{"compound": "gray antimony (Sb)", "system": "dilute limit of Ca doping", "method": "r2SCAN+rVV10", "remark": "it replaces Sb", "enthalpy of solution from the pure element [eV]": -1.16, "solution energy at the solubility limit [eV]": 1.03, "volume difference relative to the pure host [Å³ per solute atom]": -1.9}
{"compound": "BaSm2PtO5", "space_group": "P4/mbm", "system": "O vacancy, site 2b at 0 0 0.5", "method": "DFT-HSE06", "remark": "further charges may be stable; 4f levels left out", "(2+/0) defect level above the top of the valence band [eV]": 1.86, "(2+/0) defect level below the bottom of the conduction band [eV]": 2.04}
{"compound": "(0001)-oriented rhombohedral AISe surface", "space_group": "R-3m, No. 166", "system": "top layer a half layer of Ag, then Se", "method": "DFT-r2SCAN", "surface energy per unit area [J m-2]": 0.52}
{"compound": "orthorhombic gold sesquioxide", "space_group": "Fdd2, No. 43", "system": "gold-site neodymium", "method": "r2SCAN with HSE06 band edges", "remark": "4f levels left out", "(+/0) defect level above the top of the valence band [eV]": 0.27, "(+/0) defect level below the bottom of the conduction band [eV]": 2.24}